DFT-PBEsol predicts that a cluster of 5 Sn atoms on a 4H-SiC(0001) surface whose top-layer Si atoms are each terminated by a single H (lowest-energy structure found, unreacted with the surface) (remark: the same calculation in r2SCAN+rVV10 missed its lab check; the program warned about an electronic state) has an average binding energy per atom of the supported cluster, free-atom reference (positive = bound) of 2.75 eV.